Calculations on CuNbO3 in R-3 with DFT (r2SCAN) yield a median energy of the optical transitions of 2.519 eV.

With SOGGA, we obtain for stannite Cu2ZnGeS4 in I-42m, no. 121 (+4.5% shear strain between [001] and [100]) a median energy of the optical transitions of 4.247 eV.

Calculations on orthorhombic Ga4Al4P5As3 in Pmm2, no. 25 (at 4 GPa) with DFT (r2SCAN) yield a median energy of the optical transitions of 5.007 eV.

Calculations on rhombohedral LiCa2AgCl6 in R3, no. 146 (at 1.5 GPa) with N12 yield a median energy of the optical transitions of 9.168 eV.

Calculations on Fr3RbBrCl3 in Amm2 (on the lattice of Fr3KBrCl3) with DFT (r2SCAN) yield a median energy of the optical transitions of 10.90 eV.

Calculations on monoclinic LiSeAsS in Cm, no. 8 with DFT (r2SCAN) yield a median energy of the optical transitions of 1.333 eV.

With GW (G0W0@r2SCAN), we obtain for cubic Ag2ReCl6 in Fm-3m, no. 225 a median energy of the optical transitions of 8.833 eV.

Calculations on orthorhombic MgGa2Te4 in Aem2, no. 39 with hybrid DFT (HSE06) yield a median energy of the optical transitions of 4.938 eV.

With TASK, we obtain for rhombohedral MgPb3S3Se in R3m, no. 160 (+3% biaxial strain in the (0001) plane) a median energy of the optical transitions of 4.438 eV.

With hybrid DFT (HSE06), we obtain for orthorhombic MgCd2Zn2O5 in C222, no. 21 a median energy of the optical transitions of 8.752 eV.

Calculations on K2HfBr5I in I4mm (on the lattice of Tl2HfBr5I) with r2SCAN+rVV10 yield a median energy of the optical transitions of 7.893 eV.

Calculations on monoclinic AgVO3 in C2/m, no. 12 with DFT (PBEsol) yield a median energy of the optical transitions of 4.687 eV.